Mg6OsTe35O78 (P1) by r2SCAN -> ΔEf -1.26 eV per atom
InSc3O6 (No. 146) by TASK -> computed difference between the minimum direct gap and the fundamental gap with the TASK functional 0.10 eV
AlSc3O6 (No. 148), (21-34) facet by r²SCAN+rVV10 -> semilocal electron affinity χ = E_vac − EC 1.33 eV, ionisation energy I at the semilocal level 6.31 eV
BeBaGeO4 (No. 173) by r2SCAN -> mean atomic volume 13.8 Å³/atom
Zn2TiO4 (I-42d) by HSE06 -> computed min. direct gap 5.02 eV [measured: Zn2TiO4 (cubic inverse spinel, Fd-3m): optical gap 3.56 eV (direct Tauc plot, phase assigned within multiphase powder, diffuse reflectance Tauc plot)]
ScLiTe2 (No. 164), (10-12) facet by r2SCAN -> specific surface energy 0.37 J/m2
Ta3Re2Au2 (I4/mmm) by the RPA on formation and cohesion (on r²SCAN's orbitals) -> RPA formation energy -0.22 eV per atom, cohesive energy E_coh from ACFDT-RPA 6.87 eV per atom
In3Hg3Ag10 (No. 164) by r2SCAN -> theoretical density 11.01 g/cm3, formation energy ΔEcp relative to the most competing phases 35 meV/atom, atomization energy per atom 2.34 eV per atom, density of states at the Fermi level 0.31 per eV per atom
Ti2InLaSb2O12 (No. 149) by r2SCAN -> mean atomic volume 12.6 Å³/atom
Na4AlSe3 (C2/m) by r²SCAN+rVV10 -> magnetic moment 0.00 μB/atom
Nb13O33 (No. 5), (110) facet, slab: large by r2SCAN -> energy of fluorine adsorption with the regularized-restored SCAN (r²SCAN) functional 0.69 eV
Zr3MgCeN6 (No. 11), (10-1) facet by r2SCAN -> specific surface energy 1.61 J/m2
La12OCl34 (No. 6) by r2SCAN -> mean atomic volume 27.2 Å³/atom
PZT 75/25 (No. 6) by r²SCAN+rVV10 -> mean atomic volume 14.0 Å³/atom
HgRb2F4 (No. 64) by r²SCAN+rVV10 -> incompressibility 39 GPa
wurtzite lithium bromide, (21-30) facet by r²SCAN+rVV10 -> specific surface energy 0.28 J/m2
Zr3SbO8 (No. 1), (-411) facet by r2SCAN -> specific surface energy 1.13 J/m2
Hf3TaNi4GaSn3 (P-42m) by r2SCAN -> theoretical density 10.65 g/cm3, formation energy ΔEcp relative to the most competing phases 43 meV/atom, atomization energy per atom 5.42 eV per atom
InNaGe2N4 (No. 7), (010) facet, against: water by r2SCAN -> ionisation energy I at the semilocal level 5.21 eV, semilocal electron affinity χ = E_vac − EC 3.47 eV
SnHo2Na2Ge3Te8 (No. 6) by r²SCAN+rVV10 -> shear modulus 20 GPa, E 48 GPa
Rh7Ru5 (No. 160) by r2SCAN -> ΔEf 0.00 eV per atom
Pd3NaGe2 (No. 74), (121) facet by r2SCAN -> work function φ 4.30 eV
HgRb2H4 (No. 70), (011) facet by r2SCAN -> specific surface energy 0.17 J/m2
Ac3AsS3 (No. 161), (10-10) facet by r2SCAN -> specific surface energy 0.83 J/m2